Calculated properties

Within HSE06, LuY₂SbO₆ (R3, no. 146) is found to have a theoretical Eg^dir of 4.28 eV, a crystal density of 6.47 g/cm3 and a ΔE vs. competing phases of 183 meV per atom.
Within r2SCAN, NaPdZr₂F₁₁ (C2/m, no. 12) is found to have a crystal density of 3.85 g/cm3, a ΔE vs. competing phases of 11 meV per atom and a crystal binding energy relative to isolated atoms of 5.14 eV per atom.
Tl3ScF6 (C2/c) (no spin) was studied in r2SCAN, where its E_f equals -2.87 eV per atom.
(HClO)₂(Cl₂) (P2₁/c, no. 14) was studied in PBE+D3, where its atomic volume equals 20.2 A^3/atom.
Within r2SCAN+rVV10, PtIn2Se4 (C2/m) is found to have an atomic volume of 26.0 A^3/atom.
Cs3RbO2 (R-3m) was studied in r2SCAN, where its magnetic moment per atom equals 0.00 μ_B/atom.
Within r2SCAN, MnFeCl₄ (P2₁2₁2, no. 18) is found to have an atomic volume of 21.3 A^3/atom.
ZrH (zirconium monohydride) (Pm3̄, no. 200) was studied in r2SCAN, where its current spin polarization P (majority minus minority) equals 0.0 %.